Computed values

Formula & Symmetry & Theory & Result \\
\hline
SnSr$_2$S$_3$ & C2/c, No. 15 & HSE06 hybrid DFT & theoretical E$_g$ 2.52 eV \\
MnK$_2$I$_6$ & Fm-3m, No. 225 & vdW-DF2 & magnetization M 0.35 μB per atom \\